Simulation summary

reduced-density amorphous InGaZnO4 (ρ = 5.24 g cm⁻³), Zn atom (bonded to 4 O at 1.91 to 2.09 Å), sample 1, generated by quenching, no defect introduced by HSE06 on r²SCAN geometries (remark: such values missed their lab check; a learned potential made the glass) -> C_Q(⁶⁷Zn) -17.1 MHz